## aqueous cleavage of the Sb-O bond of Sb(OH)2-OSb(OH)2 (a cluster model of the native oxide of a III-V compound of Sb) by HF2⁻, associative pathway, 3 additional explicit waters, etchant concentration 1 mol/L
ωB97M-V/SMD//B3LYP-D4 results
remark: this method missed its lab check
electronic energy of the reactant complex relative to the separated reactants: -57.9 kJ/mol
electronic energy of the first transition state relative to the separated reactants (Sb-F forms and H transfer): -36.0 kJ/mol
electronic energy of the first intermediate relative to the separated reactants (adduct): -44.5 kJ/mol
electronic energy of the second transition state relative to the separated reactants (2 H transfers): -24.2 kJ/mol
electronic energy of the second intermediate relative to the separated reactants (adduct): -59.7 kJ/mol
electronic energy of the product complex relative to the separated reactants: -80.9 kJ/mol

## bare monoclinic HfO2(-111), F atom (in C5HF6O2; bonded to C, and to Hf of the surface) of reacted hexafluoroacetylacetone (enol) (split into C5HF6O2 (on Hf) and H (on O)), coverage 0.76 per nm²
HSE06 ΔSCF on r2SCAN+rVV10 geometries results
remark: not checked against measurements; other products may be lower
core-level F 1s binding-energy shift (relative to F bonded to C in gaseous Hhfac, 1.34 Å from its heavy neighbour): -0.77 eV

## zinc-blende Ge0.5Si0.5 (F-43m, cubic), substitutional La on the Ge site
DD-RSH-CAM results
remark: this method missed its lab check
highest stable charge: 1 e
lowest stable charge: -1 e

## LaPd2Al3 (P6/mmm, hexagonal), r2SCAN lattice parameters and atomic positions
HSE06 + Boltzmann transport with a constant mean free path results
remark: the same calculation in r2SCAN missed its lab check
ordinary weak-field Hall coefficient at 295 K (negative if electron-like) (field along a): 0.730 ×10⁻¹⁰ m³/C
ordinary weak-field Hall coefficient at 295 K (negative if electron-like) (field along c): 1.56 ×10⁻¹⁰ m³/C
ordinary weak-field Hall coefficient at 295 K (negative if electron-like) (averaged over directions): 1.01 ×10⁻¹⁰ m³/C

## amorphous Si3N4, surface groups: 4.3 NH2/nm² + 4.3 NH/nm², reaction [C2H3O2]* + Hf(MeCp)2Me2 → Me* + [C2H3O2]Hf(MeCp)2Me (Hf(MeCp)2Me2 = dimethylbis(methylcyclopentadienyl)hafnium) at a full inhibitor layer of acetic acid (bound by AcOH + NH2* → C2H3O2* + NH3; 4.3 per nm²), less one molecule per cell,, 1.16 nm² supercell
rev-vdW-DF2//r2SCAN+rVV10 results
remark: not checked against measurements; from a constrained structure, not a true saddle; its edge-sharing tetrahedra may be unusually reactive; one patch of a glass that a learned potential made; the slab has a lower form
transition-state energy (relative to the separated reactants): 0.86 eV

## CH3CH(CH3)CH(CH3)CH3_ads on ruthenium (10-15)
rev-vdW-DF2 results
remark: this method missed its lab check on binding energies
harmonic free energy of adsorption at 10 Pa (200 °C): 0.30 eV
harmonic free energy of adsorption at 10 Pa (300 °C): 0.56 eV
harmonic free energy of adsorption at 10 Pa (400 °C): 0.81 eV

## the reaction (Cp)* → CHCHCHCHCH* on Rh(111) precovered with 4.0 CO per nm², 1.01 nm² cell
harmonic transition-state theory on RPBE//rev-vdW-DF2 results
log10 of the forward rate constant in s⁻¹ (200 °C): 0.7
log10 of the forward rate constant in s⁻¹ (300 °C): 2.8
log10 of the forward rate constant in s⁻¹ (400 °C): 4.4
log10 of the backward rate constant in s⁻¹ (300 °C): 7.6

## SiHN(CH3)2* → SiN(CH3)2* + H* on Mo(110)
optB88-vdW//rev-vdW-DF2 results
remark: not checked against measurements
reaction energy (each species adsorbed separately): -0.38 eV

## one Na atom on an unsupported 1H-MoS2 monolayer in which a single Mo is replaced with Re
r2SCAN+rVV10 results
remark: this method missed its lab check
binding energy (at its deepest site, against the free atom, positive if bound): 1.68 eV
energy relative to the free atom (at the transition state for passing through): 5.58 eV
energy relative to bulk Na (at its deepest site): -0.54 eV
energy relative to bulk Na (at the transition state for passing through): 6.71 eV
energy relative to an adatom on the pristine sheet (at its deepest site): -0.18 eV
energy relative to an adatom on the pristine sheet (at the transition state for passing through): 7.07 eV

## reaction MnH(CO)3(g) → MnH(CO)2(g) + CO(g)
PBE0-D3(BJ)//ωB97X-D3(BJ) results
remark: not checked against measurements; a ground state's spin is unsure
bond dissociation energy at 0 K: 1.08 eV

## oxygen vacancy with added hydrogen near the interface between Si4O5N2 and (001) silicon, within non-crystalline Si4O5N2, 0.3 Å from interface no. 1
HSE06 results
remark: one site in one model; its depth differs with its charge; not checked against measurements
binding energy (positive if bound) relative to interstitial H 4.3 Å into the amorphous Si4O5N2 (Fermi level at the CBM of Si): 0.52 eV

## the gas-phase reaction Si3H8 + HF → SiH2(SiH3)F + SiH4
transition-state theory on PBE0-D3(BJ) results
remark: not checked against measurements; the barrier from the reactants' complex may be much higher
log10 of the rate per molecule in s⁻¹ under 100 Pa of the co-reactant (200 °C): -12.6
log10 of the rate per molecule in s⁻¹ under 100 Pa of the co-reactant (300 °C): -9.9
log10 of the rate per molecule in s⁻¹ under 100 Pa of the co-reactant (400 °C): -7.9

## Si(100)-(2×1), with one OH and one H on each dimer, and every OH on the same side of the row, reaction O-H* + BCl3 → O-BCl2* + HCl (first ligand exchange), 1.18 nm² cell
HSE06-D3(BJ)//r2SCAN+rVV10 with a ωB97M-V cluster correction results
remark: not checked against measurements
adsorption energy before reaction (negative if bound): -1.15 eV
reaction energy (from the separated reactants to the separated products): -0.78 eV
reaction energy (from the separated reactants to the adsorbed products, before desorption): -1.01 eV
desorption energy of the gaseous product: 0.24 eV

## the first transition state in the aqueous cleavage of the Si-O bond of Si(CH(CH3)2)(OH)2-OSiH3 (a cluster model of a low-k film or a silane's monolayer) by F⁻, 3 further explicit waters, etchant at 1 mol/L, associative path; at this point: Si-F forms
ωB97M-V/SMD//B3LYP-D4 results
Si-O Wiberg bond order (bond to the leaving group): 0.62
intrinsic atomic orbital charge on the central Si: 1.79 e
intrinsic atomic orbital charge on the leaving O: -1.03 e
Si-F Wiberg bond order (forming bond): 0.23

## NMe3 adsorbed on bare TiN(100), molecular adsorption, coverage 0.86 nm⁻²
vdW-DF2 results
remark: the same calculation in r2SCAN+rVV10 missed its lab check
adsorption energy (negative if bound): -0.86 eV

## α-Al2O3, substitutional Rh on the Al site, using elemental reference phases for the atomic chemical potentials
HSE06 results
remark: a hybrid suits this metal reservoir poorly; not checked against measurements
formation energy with Fermi level at valence band top (charge -2): 17.53 eV
formation energy with Fermi level at valence band top (charge -4): 32.87 eV

## pristine tungsten (110) substrate, C atom (in C6H15O3Si; bonded to 2 H, O and C; C-O 1.43 Å, C-C 1.51 Å) of reacted Si(OEt)4 (split into C6H15O3Si (on W) and C2H5O (on W)), θ = 0.88 nm⁻²
r2SCAN ΔSCF on r2SCAN+rVV10 geometries results
remark: not checked against measurements; other products may be lower; the hole is probably overscreened in this small cell
core-level C 1s binding-energy shift (relative to C bonded to 2 H, O and C in gaseous Si(OEt)4, after adding the adsorbate-free surface's work function): -0.59 eV
final-state (screening) part of the C 1s shift (relative to C bonded to 2 H, O and C in gaseous Si(OEt)4, after adding the adsorbate-free surface's work function): -1.78 eV

## NF3 on clean monoclinic ZrO2(-111), molecular adsorption, coverage 0.75 nm⁻²
r2SCAN+rVV10 results
remark: at best metastable, as a reacted form is lower in r2SCAN+rVV10
net Bader charge on the adsorbate: -0.01 e
vacuum level shift on adsorption: -0.17 eV

## electron-induced heterolytic cleavage CoF(CO)2 → Co(CO)2⁺ + F⁻ in the gas phase
PBE0-D3(BJ)//ωB97X-D3(BJ) results
remark: not checked against measurements
thermochemical threshold energy at 0 K: 8.23 eV

## reaction MoCp2(NH)* → MoCp2* + NH* on Mo/N-terminated β-Mo2N(001)
rev-vdW-DF2 results
remark: this method missed its lab check; the program warned about an electronic state; the barrier may be far too high, as the path may not begin at the reactant's lowest pose
activation barrier from the adsorbed reactant: 0.63 eV

## electron-impact ion-pair formation from gas-phase Ir(CO)(PF3) yielding Ir(CO)⁺ and PF3⁻
r2SCAN-D4//ωB97X-D3(BJ) results
remark: not checked against measurements
thermochemical threshold energy at 0 K: 10.85 eV

## amorphous InGaZnO4 of low density (5.53 g/cm³), Ga atom (neighbours O at 1.81, 1.83 and 1.88 Å; H at 1.65 Å; nearest metal Ga at 3.11 Å; 1.65 Å from the defect) at an O vacancy holding one H (charge +1; as H on metal; the missing O was bonded to 3 In and 1 Ga; nearest metals Ga at 1.9 Å, In at 2.2 Å, In at 2.4 Å, In at 2.6 Å and Zn at 3.3 Å)
r2SCAN ΔSCF results
remark: not checked against measurements; a learned potential made the glass; includes a lasting rearrangement of the glass; without the cell's charged background, about 0.2 eV higher per unit of positive charge
core-level Ga 2p binding-energy shift (relative to its element's mean in the defect-free film): -0.08 eV

## SiF4 adsorbed on Si-terminated tetragonal MoSi2(112) precovered with 7.3 Si per nm², 1.24 nm² cell
RPBE//rev-vdW-DF2 results
remark: the same calculation in rev-vdW-DF2 missed its lab check on clean surfaces; the search may have missed a lower arrangement of the layer
adsorption energy (negative if bound): 0.11 eV
change in adsorption energy from the clean surface (positive if weaker): 0.04 eV

## clean (111) surface of copper, reaction HfCl4 → HfCl3* + Cl* at a full inhibitor layer of butyl(dimethylamino)dimethylsilane (bound by SiMe2(nBu)(NMe2) → SiC8H20N* + ½ H2; 1.3 per nm²), 1.48 nm² supercell
optB88-vdW//r2SCAN+rVV10 results
remark: not checked against measurements; the top may be a constrained point on the way into the layer
transition-state energy (relative to the separated reactants): -0.69 eV
shift of the transition-state energy by the inhibitor (inhibited less uninhibited surface, each at its best site): 0.02 eV